Simulation summary

compound & symmetry & case & functional & result \\
\hline
ordered In₀.₅Ga₀.₅F₃ & R3̄ & - & HSE06 with spin-orbit coupling where it matters & CBM effective mass 0.51 m_e \\
KBi(CO₃)₂ & P2₁ & - & rev-vdW-DF2 & average volume per atom 14.8 Å^3/atom \\
KMg₃AlSi₃O₁₀(OH)₂ & P1 & - & HSE06 & calculated direct gap Eg^dir 6.13 eV \\
Y₃GaTe₆ & Cmc2₁ & temperature: 300 & r²SCAN & phonon thermal conductivity κph in the direction where it is highest, from the Boltzmann equation with r2SCAN at room temperature 1.60 W/m-K; isotopically pure average lattice thermal conductivity at room temperature (r2SCAN, BTE) 1.47 W/m-K; four-phonon scattering fraction for heat-carrying modes at room temperature from the Boltzmann transport equation with r2SCAN 5.1 %; phonon MFP at 50% of cumulative κL at room temperature from the Boltzmann transport equation with r2SCAN 37.5 nm; BTE-calculated LTC along the a axis at room temperature using r2SCAN 1.60 W/m-K; BTE-calculated b-direction phonon thermal conductivity κph at room temperature in r2SCAN 1.24 W/m-K \\
NOF3 & R3m & - & rev-vdW-DF2 & calculated band-gap energy 5.04 eV \\
Cs₂P₄O₁₁ & P2₁2₁2 & - & HSEsol & calculated band-gap energy 6.75 eV \\
NaAg₃Sc₄S₈ & R3̄m & - & r²SCAN & density 4.17 g/cm³; decomposition energy (negative if stable) 26 meV atom⁻¹; cohesive energy of the solid 4.64 eV per atom \\
Co4PtGa5 & R-3m & - & r²SCAN & magnetic moment 0.16 μ_B/atom \\